Calculated properties

Calculations on a surface Al atom (bonded to 6 Ru and Al, and to O of the adsorbate; 0.2 Å above the adsorbate-free surface's top heavy atom) beside reacted RuO4 (split into O2Ru (on Al and Ru) and 2 × O (on Al and Ru)) on bare RuAl(110) surface (at a coverage of 1.00/nm²) with PBEsol ΔSCF on r2SCAN+rVV10 geometries (remark: its lab check passed, but had no case like this; its calibration, in a metal, may not carry over; other products may be lower) yield an Al 2p3/2 binding energy (referenced to the Fermi level, calibrated to one measured line) of 72.15 eV.
With PBEsol ΔSCF on r2SCAN+rVV10 geometries, we obtain for a surface Al atom (bonded to 3 O, and to Ru of the adsorbate; 0.5 Å above the adsorbate-free surface's top heavy atom) beside intact adsorbed RuCp2 on clean α-Al2O3(0001) surface (at a coverage of 0.73/nm²) (remark: its lab check passed, but had no case like this; its calibration, in a metal, may not carry over) an Al 2p3/2 core-electron binding energy (CEBE) from the adsorbate-free substrate's vacuum level on a scale anchored to one measured line of 78.15 eV.
With RPBE ΔSCF on r2SCAN+rVV10 geometries, we obtain for a surface Al atom (bonded to 6 Ni and 2 Al, and to N of the adsorbate; 0.2 Å above the adsorbate-free surface's top heavy atom) beside intact adsorbed MeNH2 on bare NiAl(110) surface (at a coverage of 1.08/nm²) (remark: its lab check passed, but had no case like this; its calibration, in a metal, may not carry over) an Al 2p3/2 binding energy (referenced to the Fermi level, calibrated to one measured line) of 72.79 eV.
With PBEsol ΔSCF on r2SCAN+rVV10 geometries, we obtain for a surface Al atom (bonded to 6 Al, and to Cl of the adsorbate; 0.4 Å above the adsorbate-free surface's top heavy atom) beside reacted SiH2Cl2 (split into ClH2Si (on Al) and Cl (on Al)) on clean Al(111) surface (at a coverage of 0.91/nm²) (remark: its lab check passed, but had no case like this; other products may be lower) an Al 2p3/2 binding energy (referenced to the Fermi level, calibrated to one measured line) of 73.05 eV and a binding energy offset of the aluminum 2p3/2 photoemission peak from the substrate's own peak of 0.41 eV.
With r2SCAN ΔSCF on r2SCAN+rVV10 geometries, we obtain for an Al atom (bonded to 3 Cl, and to O of the surface) of intact adsorbed Al2Cl6 on α-cristobalite SiO2(101) with 4.9 single silanols per nm² (coverage 0.61 per nm²) (remark: its lab check passed, but had no case like this; partly dissociated, with a bond stretched by over 18%; its calibration, in a metal, may not carry over; at best metastable, as a reacted form is lower) an Al 2p3/2 core-electron binding energy (CEBE) from the adsorbate-free substrate's vacuum level on a scale anchored to one measured line of 81.65 eV.
Calculations on a surface Al atom (bonded to 3 N, and to Cl of the adsorbate; 1.9 Å below the adsorbate-free surface's top heavy atom) beside reacted Si2Cl6 (split into Cl5H2NSi2 (with NH2 from the slab, with no bond to the surface) and Cl (on Al)) on AlN(0001) surface with 3/4 of the topmost Al atoms terminated by NH2 and the remaining 1/4 by NH3 (at a coverage of 1.00/nm²) with PBEsol ΔSCF on r2SCAN+rVV10 geometries (remark: its lab check passed, but had no case like this; the slab has an unscreened polarization field; the slab's own field lowers the top's lines by roughly 0.55 eV against the substrate's; its calibration, in a metal, may not carry over; other products may be lower) yield an Al 2p3/2 core-electron binding energy (CEBE) from the adsorbate-free substrate's vacuum level on a scale anchored to one measured line of 77.39 eV.